Ti6Nb3Ni2Pd [Cmmm] by r2SCAN → E<sub>f</sub> -0.21 eV/atom